First-principles data

- cubic ZnBe$_{3}$Se$_{4}$ (P-43m): r2SCAN elastic constant (C11) 120 GPa, elastic constant (C12) 53.4 GPa, elastic constant (C44) 59.4 GPa